We ran r2SCAN meta-GGA on Cu incorporated on the Ge sublattice ($\mathrm{Cu_{Ge}}$) in ordered Ge$_{0.25}$Si$_{0.75}$ (P$\bar{4}$m2) (chemically ordered alloy) and found that its shortest Cu–Si bond length, q = 0 is 2.30 angstrom, its Δr(Cu) from the lattice site, q = 0 is 0.01 angstrom, its shortest Cu–Si bond length, q = -1 is 2.26 angstrom, its Δr(Cu) from the lattice site, q = -1 is 0.07 angstrom, its shortest Cu–Si bond length, q = -2 is 2.25 angstrom and its Δr(Cu) from the lattice site, q = -2 is 0.04 angstrom.